Calculated properties

## a (11-23) grain boundary in Ru with S in hole 1 and S in hole 2 and its roomy atom taken out and O for its tight atom
r2SCAN (CP2K, on a learned potential's structure) results
RA product: 0.917 fΩ m²

## (100) twist grain boundary (Σ = 5) in copper with one vacancy each on the large-volume and small-volume sites
LDA (SIESTA, on a learned potential's structure, single-ζ) results
RA product: 0.222 fΩ m²

## Mo Σ3(111) grain boundary
LDA (CP2K, on a learned potential's structure, mesh ang: 28, transmission mesh ang: 130) results
RA product: 0.776 fΩ m²

## W Σ13(510) GB with interstitial F at site 1
LDA (SIESTA, on a learned potential's structure, basis: double-ζ polarised, mesh ang: 28, transmission mesh ang: 130) results
RA product: 1.295 fΩ m²

## a Σ9(114) grain boundary in Cu with O for its tight atom
LDA (SIESTA, on a learned potential's structure, single-ζ) results
RA product: 0.503 fΩ m²

## Σ = 11 (332) boundary in tungsten containing one P interstitial at position 2 and one F interstitial at position 3
LDA (CP2K, on a learned potential's structure) results
RA product: 1.737 fΩ m²

## Σ = 19 (331) iridium grain boundary with a substitutional fluorine solute on the expanded site
LDA (CP2K, on a learned potential's structure) results
RA product: 1.070 fΩ m²

## a (10-13) grain boundary in Ru with C in hole 1 and O for its tight atom
LDA (SIESTA, on a learned potential's structure, single-ζ) results
RA product: 0.601 fΩ m²

## a Σ5(310) grain boundary in Rh with O in hole 1
r2SCAN (CP2K, on a learned potential's structure, mesh ang: 28, transmission mesh ang: 130) results
RA product: 0.46 fΩ m²

## Σ13(510) copper grain boundary with sulfur substituted at the compressed site and a vacancy at the spacious site
LDA (CP2K, on a learned potential's structure) results
RA product: 0.479 fΩ m²

## C-doped Ru (10-12) GB (interstitial site 1)
r2SCAN (our DFT code, on a learned potential's structure, transmission mesh ang: 130) results
RA product: 0.665 fΩ m²

## Σ = 11 (113) boundary in rhodium containing one B interstitial at position 1 and one H interstitial at position 2
LDA (CP2K, on a learned potential's structure, mesh ang: 28, transmission mesh ang: 130) results
RA product: 0.438 fΩ m²